At the r²SCAN level, Nb2AuAl3 (P63/mmc) shows a density of 8.03 g/cm³, an energy above the convex hull of competing phases of -84 meV atom⁻¹, an E_coh per atom of 5.03 eV/atom and an electronic density of states at the Fermi level N(E_F) of 0.28 per eV per atom.
At the the study of a defect (r2SCAN, against HSE06's band edges) level, interstitial Mg in coesite (SiO2) (C2/c) shows an E_f(defect) at E_F = (E_V + E_C)/2 for the most favorable chemical potentials of 2.21 eV and a formation energy of the interstitial with the Fermi level at midgap, referenced to the pure element of 0.40 eV.
According to r2SCAN+rVV10, Rb2Ba6Sb5HO (I4/mcm) has a density of 4.93 g/cm³, an energy above the convex hull of competing phases of 16 meV atom⁻¹ and an E_coh per atom of 3.58 eV/atom.
At the r²SCAN level, Be8MnAl7Si8N24 (P1) shows an enthalpy of formation of -1.37 eV/atom.